Computed values

DFT-HSE06 gives monoclinic (P21/c) Hf0.75Zr0.25O2 with Ca on 3.12% of the cation sites and compensating vacancies on 1.56% of the O sites (stress-free, one quasi-random Hf23Zr8CaO63 cell) (remark: not checked against measurements) a calculated band gap (counting any defect levels) of 5.38 eV.

DD-RSH-CAM gives K at the Mg position in MgZnO2 (magnesium zinc oxide) (Pmc21) (ordered alloy) (remark: the host's gap may be too wide; this method missed its lab check) a transition level above valence band (+1/0) of 1.97 eV, a transition level below conduction band (+1/0) of 3.76 eV, a transition level above valence band (0/-1) of 2.53 eV and a transition level below conduction band (0/-1) of 3.20 eV.

DFT-HSE06 gives an O dangling bond (backed by one Si) with Cl in place of the O near the interface of SiO2 on Si0.75Ge0.25(110) strained to Si (5.8 Å into the amorphous SiO2 from interface 1) (remark: one site in one model; shallow levels aren't counted) a stable charge across the gap of Si0.75Ge0.25 of 0.00 e.

RPBE//r2SCAN+rVV10 predicts that the etch step (*Si)2(*SiCl)SiCl + Cl(g) → (*Si)(*SiCl)SiCl2 + *Si• (Cl• breaking the Si-Si back bond; biaxially strained by -2%) on Si(100)-(2×1), with one Cl on each dimer atom (1.14 nm² cell) (remark: r2SCAN+rVV10 missed its lab check on barriers; a barrierless path may exist; a lower path may exist; its electronic state is in doubt; semilocal DFT tends to lower or remove radicals' barriers; the saddle may be that of another motion) has a reverse barrier (from an intermediate) of 1.10 eV.

PBEsol on HSE06 geometries gives Mg on Al's site next to Y on Al's site in α-Al2O3 (R-3c) (charge +2, spin 3/2, about C1 symmetry, nucleus: O with 2 Al at 1.91 to 1.92 Å, 1 Mg at 2.00 Å, 1 Y at 2.12 Å and 1 O at 2.18 Å, 2.62 Å from the atom with the most spin) an isotropic ¹⁷O hyperfine coupling a of -16.1 MHz, an axial ¹⁷O hyperfine coupling b (A∥ = a + 2b) of -15.0 MHz, a quadrupole coupling eQVzz/h of ¹⁷O of -4.09 MHz and a net spin on the atom (in its Voronoi cell) of 0.296 electrons.

DFT-r2SCAN predicts that a Sb antisite on the Ga site in cubic gallium(III) antimonide (charge +2, atom: Ga with 4 Sb at 2.64 to 2.68 Å, 4.4 Å from the defect) has a Bader charge of Ga (ground state) of 0.31 e and a change in the Bader charge of Ga (from the perfect crystal) of 0.00 e.

DFT-HSE06 predicts that K in an interstitial position in cubic aluminium phosphide has a distance from the K atom to its nearest neighbour, Al (charge +1) of 2.61 Å.

HSE06-D3(BJ)//r2SCAN+rVV10 predicts that the etch step (*Ge)(*GeH)2Ge• + CH2F2(g) → (*Ge)(*GeH)2GeF + CH2F(g) (the dangling bond taking F from CH2F2) on slab of Ge(110) whose top-layer atoms are each capped with one H (computational cell spanning 1.36 nm² in the surface plane) (remark: not checked against measurements) has an adsorption energy before reaction (negative if bound) of -0.17 eV, a reaction energy (from the separated reactants to the separated products) of 0.41 eV, a reaction energy (from the separated reactants to the adsorbed products, before desorption) of 0.28 eV and a desorption energy of the gaseous product of 0.13 eV.

DFT-r2SCAN predicts that an O atom (bonded to 3 Ga at 1.82 to 1.96 Å) in Ga2O3 in the amorphous state (sample 8, generated by quenching, no defect introduced) (remark: such values missed their lab check; a learned potential made the glass) has a quadrupole coupling C_Q of ¹⁷O of 4.87 MHz and a field-gradient asymmetry η of 0.69.

r2SCAN+rVV10 gives one He atom in MgSiO3 in the amorphous state (at one cell's bottleneck, in a ring of 1 Mg, 4 Si and 5 O atoms, centred 1.71 Å from the nearest atom of the undisturbed glass, closest contact He to O 2.12 Å, at the transition state) (remark: a learned potential made the glass) a Bader charge of He of -0.04 e, a largest displacement of an atom of the glass of 0.42 Å and a strain energy of the glass of 0.30 eV.

DFT-HSE06 gives C at the O position paired with Sc at the Hf position in hafnium zirconate (Pc) (polar orthorhombic phase, Hf and Zr in alternate (001) planes, charge +2, spin 1/2, on the O site with 1 Hf and 2 Zr at a mean 2.11 Å, about C1 symmetry, nucleus: Zr with 6 O at 2.02 to 2.35 Å and 1 C at 2.22 Å, 2.22 Å from the atom with the most spin) a net f spin on the atom (in its PAW sphere) of 0.002 electrons.

r2SCAN+rVV10 predicts that the band of the rock of CH3 bonded to N (mixed with the rock of CH3 bonded to C; the higher in wavenumber of 2 such; 3 modes per cell) at the reacting site after the step N-H* + Hf(NEtMe)4 → N-Hf(NEtMe)3* + HNEtMe on AlN(10-10) with 1 ML NH2 atop surface Al and 1 ML H atop surface N (one per site) (cell covering 0.9 square nanometres) (remark: not checked against measurements; noisy force constants; the product may have lower forms) has an infrared intensity (per cell, field normal to the surface) of 4.9 km/mol.